We ran PBEsol on a rocksalt-structured MgO/BeO superlattice with (110) interfaces (2 and 1 cation planes in turn, stress-free, space group P21/m, pseudocubic axes a ≤ b, single domain at 0 K and fixed strain) (remark: not checked against measurements; r2SCAN+rVV10 misses the rise in permittivity seen in real (Be,Mg)O films) and found that its out-of-plane ε<sub>r</sub> between E = ±1 MV/cm is 7.84, its polarization change ΔP<sub>⊥</sub> under 1 MV/cm applied normal to the layers is 0.61 μC/cm2 and its energy-storage density W at E = 1 MV/cm (E ⊥ layers) is 0.30 J/cm³.